Within r²SCAN, BCLaNi [P4/nmm] is found to have a real part of the dielectric constant at a wavelength of 633 nm of 4.0 and an imaginary part of the relative permittivity at 633 nm of 16.